Relaxed structures from a DFT study of Al on Cd's site at the Cd core of the Frank partial of interstitial type in CdTe (F-43m)

They can include metastable forms and reference structures, such as a clean host or a free molecule. Learned potentials proposed many of the starting structures, and made any amorphous part.

The defect in the dipole's cell (AlCd311Te312, net moment 1 μB), relaxed in r2SCAN:
624
Lattice="24.1519 -24.6526 0.0031 23.9229 24.6526 -0.1369 0 0 18.5481" pbc="T T T"
Te 33.533 3.309 -0.057
Cd 35.865 4.987 -0.092
Te 28.037 7.092 -0.075
Cd 22.575 8.013 -0.062
Cd 30.708 8.108 -0.096
Te 22.669 10.868 -0.084
Te 30.759 10.979 -0.117
Cd 25.362 11.796 -0.101
Cd 17.399 12.191 -0.062
Cd 33.286 12.329 -0.128
Te 27.933 -15.61 -0.032
Cd 30.627 -14.755 -0.02
Te 30.632 -11.934 -0.028
Cd 33.401 -11.322 -0.033
Cd 25.306 -10.846 -0.032
Te 33.361 -8.465 -0.026
Te 17.357 -8.43 -0.02
Cd 12.055 -8.174 0.015
Te 25.334 -8.007 -0.031
Cd 36.139 -7.917 -0.006
Cd 19.927 -7.167 -0.027
Cd 28.037 -7.107 -0.027
Te 12.219 -5.351 0.037
Cd 6.775 -5.104 0.009
Te 36.094 -5.029 0.03
Te 19.954 -4.308 -0.023
Te 28.091 -4.256 -0.021
Cd 30.829 -3.429 -0.01
Cd 22.625 -3.304 -0.021
Te 6.722 -2.284 -0.001
Te 30.843 -0.541 0.018
Te 22.6 -0.448 -0.022
Cd 17.037 0.324 -0.025
Cd 33.561 0.349 -0.01
Cd 25.316 0.464 0.001
Te 17 3.331 0.03
Te 25.3 3.316 -0.035
Cd 28.019 4.236 -0.036
Cd 19.723 4.258 -0.021
Te 19.853 7.145 -0.046
Te 11.851 8.541 0.033
Cd 14.687 8.767 -0.005
Te 14.623 11.648 -0.023
Cd 11.823 5.777 0.349
Cd 37.741 1.968 1.375
Cd 40.512 -1.363 1.984
Te 43.121 -2.345 2.101
Cd 13.643 -1.028 2.099
Te 40.463 1.432 2.108
Te 8.126 1.568 2.069
Cd 45.482 2.392 2.112
Cd 39.987 5.762 2.147
Cd 34.58 8.647 2.134
Cd 24.129 23.228 2.136
Te 24.191 -23.255 2.246
Te 40.232 -5.775 2.169
Cd 42.992 -5.155 2.167
Te 16.001 -4.696 2.23
Cd 8.069 -1.231 2.227
Cd 5.424 2.397 2.187
Te 37.398 4.588 2.246
Te 32.109 7.178 2.213
Cd 26.662 8.021 2.245
Te 26.727 10.871 2.216
Te 34.698 11.493 2.166
Cd 21.36 11.865 2.236
Cd 29.393 11.89 2.204
Te 21.403 14.707 2.203
Te 29.456 14.742 2.184
Cd 24.096 15.599 2.193
Cd 32.044 15.951 2.188
Cd 16.074 16.053 2.218
Te 24.101 18.434 2.162
Cd 26.756 19.415 2.166
Te 21.39 -19.448 2.274
Cd 24.02 -18.422 2.274
Te 16.024 -16.08 2.294
Te 31.931 -15.737 2.282
Te 23.965 -15.598 2.283
Cd 18.613 -14.898 2.292
Cd 26.629 -14.635 2.283
Te 34.683 -12.312 2.311
Te 18.659 -12.071 2.293
Cd 13.303 -11.798 2.298
Te 26.629 -11.805 2.288
Cd 21.27 -10.921 2.288
Cd 29.334 -10.941 2.294
Te 13.442 -8.962 2.332
Te 37.419 -9.016 2.31
Te 21.31 -8.077 2.289
Te 29.347 -8.104 2.295
Cd 15.941 -7.55 2.267
Cd 32.096 -7.378 2.295
Cd 23.98 -7.074 2.292
Te 8.225 -5.876 2.301
Te 32.109 -4.51 2.311
Te 24.024 -4.225 2.29
Cd 18.546 -3.392 2.295
Cd 26.73 -3.308 2.303
Te 2.837 -2.401 2.304
Te 18.49 -0.509 2.298
Te 26.753 -0.454 2.307
Cd 29.482 0.441 2.35
Cd 21.184 0.481 2.289
Te 21.156 3.342 2.294
Te 29.434 3.304 2.283
Te 12.839 4.069 2.277
Cd 23.889 4.231 2.286
Cd 32.128 4.282 2.261
Cd 15.616 4.572 2.295
Te 5.069 5.21 2.265
Cd 7.721 6.101 2.295
Te 23.962 7.084 2.253
Te 15.823 7.505 2.301
Cd 18.57 8.218 2.279
Te 18.632 11.086 2.258
Cd 13.34 12.76 2.296
Cd 10.808 -4.623 2.365
Cd 34.892 -3.881 2.386
Te 34.763 -0.945 2.394
Cd 10.545 9.515 2.369
Te 10.867 -1.794 2.472
Cd 37.04 -0.01 3.834
Te 39.042 -2.026 4.3
Cd 44.397 -1.421 4.431
Te 44.292 1.387 4.447
Cd 25.515 -22.235 4.509
Cd 38.902 -4.821 4.488
Te 4 1.442 4.458
Cd 41.639 2.264 4.543
Te 41.399 5.063 4.475
Cd 11.855 5.491 4.516
Te 35.956 7.929 4.488
Cd 30.726 8.105 4.536
Cd 38.495 9.263 4.477
Te 22.683 10.875 4.549
Te 30.768 10.974 4.518
Cd 25.373 11.801 4.534
Cd 33.313 12.292 4.495
Te 25.427 14.645 4.508
Te 17.361 15.032 4.543
Cd 28.09 15.641 4.5
Cd 20.111 15.707 4.52
Te 20.126 18.531 4.487
Te 28.103 18.479 4.473
Cd 22.813 19.412 4.484
Te 22.866 22.243 4.453
Te 25.311 -19.411 4.579
Cd 20.085 -18.52 4.601
Cd 27.956 -18.438 4.585
Te 20.013 -15.713 4.607
Te 27.936 -15.616 4.592
Cd 30.632 -14.767 4.596
Cd 22.645 -14.649 4.604
Te 14.7 -12.556 4.624
Te 30.633 -11.941 4.61
Te 22.636 -11.819 4.609
Cd 33.393 -11.299 4.641
Cd 17.247 -11.242 4.599
Cd 25.309 -10.843 4.61
Te 9.512 -9.522 4.637
Te 17.34 -8.4 4.584
Te 33.354 -8.45 4.624
Te 25.34 -8.003 4.613
Cd 36.134 -7.921 4.642
Cd 19.924 -7.172 4.605
Cd 28.045 -7.1 4.62
Cd 6.795 -5.075 4.592
Te 19.964 -4.314 4.594
Te 28.102 -4.248 4.625
Cd 14.687 -3.928 4.623
Cd 30.843 -3.42 4.637
Cd 22.632 -3.3 4.602
Te 6.834 -2.251 4.562
Cd 4.162 -1.374 4.59
Te 22.617 -0.445 4.596
Cd 17.075 0.423 4.621
Cd 25.331 0.467 4.613
Cd 9.036 2.366 4.628
Te 25.31 3.32 4.603
Te 33.549 3.33 4.586
Te 16.971 3.376 4.601
Cd 28.029 4.238 4.602
Cd 19.709 4.266 4.604
Cd 35.84 5.091 4.594
Te 9.018 5.177 4.592
Te 28.05 7.093 4.56
Te 19.876 7.153 4.589
Cd 22.592 8.018 4.572
Te 11.835 8.362 4.603
Cd 14.644 8.744 4.624
Te 14.599 11.629 4.607
Cd 17.372 12.19 4.569
Cd 12.049 -8.175 4.658
Te 12.163 -5.348 4.726
Te 36.081 -5.033 4.708
Te 14.574 -1.079 4.681
Te 30.862 -0.53 4.686
Cd 33.586 0.372 4.723
Cd 11.495 -1.054 5.099
Te 11.732 1.756 5.205
Cd 37.705 1.986 5.484
Cd 40.47 -1.358 6.628
Te 43.084 -2.341 6.735
Cd 45.607 2.391 6.716
Cd 24.169 23.242 6.745
Te 40.209 -5.769 6.829
Cd 42.967 -5.154 6.801
Te 7.624 1.401 6.827
Te 40.248 1.414 6.824
Cd 39.906 5.756 6.753
Cd 34.562 8.668 6.828
Te 34.692 11.505 6.829
Cd 29.391 11.879 6.836
Te 21.421 14.73 6.838
Te 29.438 14.728 6.822
Cd 24.115 15.613 6.827
Cd 32.023 15.929 6.811
Te 24.129 18.446 6.796
Cd 26.789 19.425 6.793
Te 24.31 -23.238 6.868
Te 21.419 -19.452 6.903
Te 29.22 -19.398 6.908
Cd 24.041 -18.415 6.897
Te 16.001 -16.085 6.941
Te 31.923 -15.729 6.916
Te 23.986 -15.592 6.913
Cd 18.593 -14.898 6.912
Cd 26.653 -14.631 6.916
Te 34.688 -12.389 6.93
Te 18.64 -12.067 6.922
Te 26.648 -11.798 6.923
Cd 21.255 -10.924 6.924
Cd 29.352 -10.92 6.928
Te 37.417 -9.038 6.943
Te 21.296 -8.078 6.926
Te 29.387 -8.076 6.933
Cd 15.969 -7.622 6.933
Cd 32.136 -7.309 6.944
Cd 23.965 -7.074 6.925
Te 8.136 -5.905 6.938
Te 16.094 -4.776 6.913
Te 24.005 -4.225 6.928
Cd 18.593 -3.376 6.914
Cd 26.711 -3.312 6.936
Te 2.88 -2.39 6.897
Cd 8.08 -1.39 6.949
Te 18.539 -0.501 6.912
Te 26.719 -0.457 6.944
Cd 21.218 0.488 6.913
Cd 5.036 2.444 6.873
Te 21.153 3.349 6.921
Te 29.436 3.305 6.924
Cd 23.884 4.234 6.916
Cd 32.136 4.278 6.906
Te 37.388 4.431 6.856
Cd 7.756 6.117 6.911
Te 23.965 7.086 6.893
Te 32.104 7.177 6.861
Te 15.902 7.572 6.923
Cd 26.665 8.018 6.877
Cd 18.632 8.282 6.906
Cd 10.563 9.407 6.919
Te 26.724 10.867 6.855
Te 18.663 11.137 6.885
Cd 21.393 11.893 6.868
Cd 13.334 12.743 6.93
Cd 16.069 16.057 6.862
Cd 13.307 -11.812 6.957
Te 13.448 -8.98 6.969
Cd 10.674 -4.606 7.03
Te 32.19 -4.432 6.953
Cd 34.962 -3.68 7.03
Cd 29.436 0.441 6.976
Cd 15.828 4.592 6.965
Te 13.019 4.808 7.024
Te 35.087 -0.727 7.071
Te 10.726 -1.88 7.582
Te 11.907 1.846 7.962
Te 14.568 -0.967 8.807
Cd 9.271 2.426 8.836
Te 39.088 -1.992 9.017
Cd 44.418 -1.436 9.031
Te 44.325 1.378 9.018
Cd 41.707 2.33 9.047
Cd 37.083 0.077 9.145
Te 41.404 5.101 9.067
Te 35.982 7.848 9.123
Cd 38.501 9.23 9.148
Cd 33.293 12.317 9.143
Cd 28.08 15.63 9.143
Te 20.137 18.545 9.113
Te 28.076 18.466 9.128
Cd 22.827 19.419 9.109
Te 22.896 22.252 9.064
Cd 25.442 -22.227 9.25
Te 25.305 -19.403 9.221
Cd 20.099 -18.497 9.201
Cd 27.951 -18.431 9.225
Te 20.014 -15.696 9.227
Te 27.938 -15.611 9.239
Cd 30.639 -14.767 9.24
Cd 22.653 -14.649 9.226
Te 30.634 -11.943 9.246
Te 22.635 -11.821 9.237
Cd 33.405 -11.337 9.245
Cd 25.307 -10.846 9.236
Te 33.36 -8.478 9.249
Te 25.332 -8.007 9.24
Cd 19.924 -7.166 9.247
Cd 28.036 -7.108 9.243
Cd 38.915 -4.792 9.172
Cd 14.676 -3.799 9.155
Cd 22.623 -3.302 9.25
Te 22.6 -0.446 9.248
Cd 17.047 0.335 9.24
Te 3.913 1.428 9.239
Te 25.3 3.318 9.239
Te 33.542 3.304 9.237
Cd 28.02 4.236 9.236
Cd 19.72 4.266 9.244
Cd 35.875 4.978 9.208
Te 9.06 5.204 9.214
Te 28.039 7.092 9.201
Te 19.878 7.154 9.225
Cd 22.593 8.017 9.215
Cd 30.711 8.107 9.174
Cd 14.68 8.766 9.225
Te 22.68 10.874 9.19
Te 30.761 10.977 9.158
Te 14.626 11.654 9.243
Cd 25.37 11.799 9.175
Cd 17.399 12.2 9.206
Te 25.416 14.644 9.153
Te 17.379 15.039 9.176
Cd 20.126 15.721 9.157
Te 14.697 -12.581 9.286
Cd 17.249 -11.275 9.255
Te 9.508 -9.504 9.268
Te 17.355 -8.432 9.258
Cd 12.061 -8.189 9.292
Cd 36.137 -7.93 9.261
Te 12.223 -5.373 9.3
Cd 6.772 -5.11 9.276
Te 36.092 -5.042 9.299
Te 19.953 -4.306 9.251
Te 28.088 -4.257 9.251
Cd 30.825 -3.431 9.258
Te 6.709 -2.295 9.266
Cd 4.06 -1.389 9.257
Te 30.831 -0.543 9.292
Cd 33.549 0.337 9.273
Cd 25.314 0.466 9.262
Te 17.006 3.342 9.273
Te 11.847 8.54 9.302
Cd 11.857 5.743 9.432
Cd 37.725 1.899 11.043
Cd 40.549 -1.383 11.332
Cd 13.655 -1.043 11.338
Te 8.046 1.55 11.31
Cd 45.493 2.414 11.342
Cd 43.003 -5.162 11.447
Te 43.156 -2.345 11.376
Cd 40.027 5.741 11.417
Cd 34.561 8.655 11.424
Te 24.098 18.448 11.445
Cd 26.759 19.415 11.443
Cd 24.122 23.225 11.408
Te 21.409 -19.435 11.521
Cd 24.048 -18.414 11.539
Te 40.248 -5.799 11.461
Te 16.009 -4.712 11.516
Cd 8.051 -1.242 11.493
Te 40.601 1.458 11.531
Cd 5.366 2.406 11.452
Te 12.848 4.126 11.489
Cd 32.123 4.286 11.539
Cd 15.628 4.581 11.52
Te 5.063 5.219 11.533
Cd 7.728 6.093 11.513
Te 23.96 7.083 11.537
Te 32.097 7.181 11.494
Te 15.83 7.512 11.548
Cd 26.66 8.02 11.52
Cd 18.576 8.222 11.534
Te 26.727 10.871 11.494
Te 18.635 11.089 11.526
Te 34.69 11.5 11.455
Cd 21.364 11.867 11.505
Cd 29.391 11.893 11.475
Te 21.406 14.71 11.478
Te 29.457 14.745 11.459
Cd 24.096 15.61 11.47
Cd 16.077 16.027 11.498
Cd 32.045 15.957 11.452
Te 24.181 -23.253 11.552
Te 16.043 -16.107 11.604
Te 31.929 -15.746 11.557
Te 23.963 -15.595 11.553
Cd 18.626 -14.902 11.556
Cd 26.629 -14.639 11.551
Te 34.683 -12.34 11.593
Te 18.659 -12.078 11.572
Cd 13.29 -11.783 11.595
Te 26.621 -11.812 11.56
Cd 29.327 -10.957 11.562
Cd 21.27 -10.926 11.56
Te 13.432 -8.951 11.629
Te 37.42 -9.03 11.579
Te 21.305 -8.082 11.562
Te 29.329 -8.121 11.568
Cd 15.943 -7.564 11.55
Cd 32.079 -7.414 11.568
Cd 23.975 -7.079 11.563
Te 8.228 -5.869 11.571
Cd 10.812 -4.606 11.608
Te 32.073 -4.548 11.583
Te 24.016 -4.23 11.563
Cd 18.547 -3.393 11.57
Cd 26.721 -3.314 11.573
Te 2.83 -2.399 11.586
Te 18.492 -0.51 11.57
Te 26.73 -0.459 11.577
Cd 29.45 0.442 11.609
Cd 21.186 0.48 11.562
Te 21.151 3.342 11.564
Te 29.43 3.305 11.558
Cd 23.884 4.229 11.559
Te 37.426 4.614 11.553
Cd 10.548 9.48 11.634
Cd 13.337 12.747 11.558
Cd 34.856 -3.96 11.655
Te 10.865 -1.769 11.721
Te 34.626 -1.025 11.693
Cd 36.932 -0.147 13.058
Te 38.999 -2.053 13.581
Cd 44.362 -1.407 13.721
Te 44.237 1.463 13.726
Al 41.746 2.29 13.724
Te 41.473 4.92 13.747
Cd 11.786 5.485 13.691
Te 22.842 22.279 13.736
Cd 25.526 -22.228 13.804
Cd 38.892 -4.86 13.762
Te 6.832 -2.252 13.841
Te 4.006 1.443 13.758
Cd 8.974 2.367 13.82
Te 28.04 7.092 13.838
Te 35.942 7.937 13.78
Cd 30.711 8.113 13.811
Cd 38.484 9.262 13.761
Te 22.673 10.869 13.825
Te 30.76 10.982 13.795
Cd 25.365 11.799 13.81
Cd 17.37 12.168 13.842
Cd 33.296 12.315 13.771
Te 25.425 14.645 13.783
Te 17.363 15.01 13.823
Cd 28.09 15.64 13.775
Cd 20.111 15.695 13.798
Te 20.132 18.524 13.766
Te 28.107 18.48 13.751
Cd 22.807 19.438 13.762
Te 25.313 -19.407 13.857
Cd 20.162 -18.54 13.872
Cd 27.961 -18.438 13.855
Te 20.004 -15.743 13.88
Te 27.927 -15.617 13.868
Cd 30.62 -14.768 13.856
Cd 22.639 -14.666 13.877
Te 14.7 -12.562 13.907
Te 30.625 -11.945 13.883
Te 22.627 -11.835 13.882
Cd 33.389 -11.319 13.912
Cd 17.249 -11.249 13.881
Cd 25.298 -10.854 13.882
Te 9.504 -9.499 13.913
Te 33.348 -8.471 13.899
Te 17.34 -8.407 13.871
Cd 12.031 -8.133 13.94
Te 25.328 -8.014 13.885
Cd 36.131 -7.962 13.914
Cd 19.924 -7.179 13.881
Cd 28.031 -7.112 13.891
Cd 6.802 -5.08 13.867
Te 19.962 -4.32 13.871
Te 28.082 -4.261 13.898
Cd 14.682 -3.941 13.894
Cd 30.822 -3.436 13.905
Cd 22.629 -3.305 13.878
Cd 4.156 -1.377 13.869
Te 14.577 -1.086 13.931
Te 22.608 -0.45 13.874
Cd 17.088 0.419 13.895
Cd 25.322 0.463 13.891
Te 25.301 3.316 13.878
Te 33.554 3.335 13.857
Te 16.955 3.37 13.861
Cd 28.019 4.236 13.874
Cd 19.706 4.257 13.875
Cd 35.857 5.109 13.9
Te 8.975 5.174 13.864
Te 19.852 7.144 13.861
Cd 22.575 8.012 13.851
Te 11.837 8.331 13.902
Cd 14.646 8.737 13.853
Te 14.592 11.614 13.879
Te 12.134 -5.302 14.005
Te 36.074 -5.075 13.975
Te 30.79 -0.544 13.958
Cd 33.484 0.384 13.974
Te 11.721 1.777 14.214
Cd 11.551 -1.081 14.343
Cd 37.764 1.989 14.507
Te 40.424 1.472 15.819
Cd 40.463 -1.36 15.877
Te 43.075 -2.334 16.022
Cd 39.901 5.673 16.036
Cd 24.166 23.24 16.035
Te 24.29 -23.236 16.142
Te 40.217 -5.785 16.095
Cd 42.972 -5.156 16.072
Te 7.689 1.4 16.095
Cd 45.6 2.42 16.056
Te 37.41 4.311 16.117
Te 32.091 7.182 16.132
Cd 34.532 8.695 16.104
Te 26.721 10.869 16.129
Te 34.681 11.527 16.1
Cd 21.36 11.86 16.143
Cd 29.387 11.89 16.113
Te 21.409 14.703 16.115
Te 29.446 14.742 16.098
Cd 24.101 15.606 16.097
Cd 16.069 16.039 16.139
Cd 32.028 15.962 16.09
Te 24.123 18.444 16.064
Cd 26.786 19.419 16.07
Te 21.435 -19.434 16.207
Te 29.214 -19.399 16.188
Cd 24.068 -18.409 16.186
Te 16.02 -16.163 16.178
Te 31.909 -15.706 16.192
Te 23.98 -15.591 16.193
Cd 18.596 -14.924 16.196
Cd 26.647 -14.631 16.192
Te 34.689 -12.396 16.208
Te 18.642 -12.092 16.196
Cd 13.295 -11.788 16.223
Te 26.639 -11.801 16.199
Cd 21.253 -10.936 16.2
Cd 29.342 -10.927 16.2
Te 13.44 -8.957 16.237
Te 37.417 -9.05 16.226
Te 21.295 -8.089 16.201
Te 29.372 -8.086 16.206
Cd 15.967 -7.606 16.212
Cd 32.12 -7.329 16.213
Cd 23.963 -7.082 16.201
Te 8.163 -5.863 16.219
Te 16.08 -4.758 16.2
Te 32.16 -4.455 16.222
Te 24.001 -4.232 16.204
Cd 18.592 -3.382 16.19
Cd 26.706 -3.318 16.214
Te 2.876 -2.392 16.175
Cd 8.081 -1.414 16.224
Te 18.529 -0.505 16.194
Te 26.704 -0.463 16.225
Cd 21.214 0.481 16.193
Cd 5.086 2.443 16.155
Te 21.143 3.343 16.196
Te 29.426 3.304 16.195
Cd 23.878 4.229 16.193
Cd 32.122 4.282 16.169
Cd 7.73 6.151 16.176
Te 23.954 7.082 16.169
Te 15.806 7.504 16.198
Cd 26.656 8.019 16.154
Cd 18.575 8.217 16.181
Cd 10.546 9.404 16.2
Te 18.627 11.08 16.163
Cd 13.335 12.731 16.208
Cd 10.696 -4.535 16.339
Cd 34.933 -3.745 16.289
Te 34.983 -0.79 16.253
Cd 29.415 0.441 16.269
Cd 15.883 4.543 16.254
Te 12.964 4.741 16.386
Te 10.755 -1.77 16.856
Te 12.02 2.153 16.927
Te 14.526 -0.916 18.101
Cd 9.221 2.518 18.119
Te 39.03 -1.961 18.211
Cd 36.968 0.088 18.19
Cd 44.416 -1.441 18.335
Te 44.308 1.373 18.308
Cd 41.679 2.304 18.292
Te 41.394 5.082 18.348
Te 22.891 22.245 18.344
Cd 38.917 -4.766 18.409
Cd 14.657 -3.756 18.432
Te 35.986 7.848 18.362
Cd 38.512 9.222 18.369
Te 25.414 14.641 18.42
Cd 28.079 15.629 18.417
Cd 20.123 15.716 18.429
Te 20.133 18.54 18.385
Te 28.081 18.467 18.401
Cd 22.824 19.412 18.382
Cd 25.473 -22.229 18.512
Te 25.31 -19.405 18.51
Cd 20.086 -18.506 18.511
Cd 27.954 -18.43 18.515
Te 20.01 -15.704 18.514
Cd 22.648 -14.653 18.512
Te 14.703 -12.588 18.527
Te 22.635 -11.824 18.515
Cd 17.251 -11.275 18.523
Te 9.504 -9.491 18.544
Cd 4.066 -1.386 18.529
Te 3.952 1.434 18.514
Te 9.051 5.264 18.493
Te 17.376 15.029 18.454
